We ran PBE0-D3(BJ) on the gas-phase reaction LaCl2(NCO) → LaCl2 + NCO and found that its r(La-N), leaving ligand, reactant geometry is 2.258 angstrom, its Σ(Wiberg-Mayer bond orders) to the leaving ligand is 0.84, its relaxed bond force constant k_relaxed for the bond that dissociates is 194 N/m, its total Bader charge of the departing ligand in the reactant complex is -0.73 e and its electronic bond dissociation energy without fragment relaxation is 512 kJ/mol.
We ran r2SCAN molecular dynamics on a recoiling As atom in GaAs (F-43m) (bonded to 4 Ga, 144-atom cell at 0 K, kicked along [0.75 0.4 1], 54° from pointing at a bonded neighbour, on a line that passes 1.3 Å from the As atom 3.8 Å ahead) (remark: not checked against measurements) and found that its stored defect energy after relaxation (14.3 eV PKA) is 2.65 eV, its stored defect energy after relaxation (15.7 eV PKA) is 7.16 eV and its stored defect energy after relaxation (17.2 eV PKA) is 7.10 eV.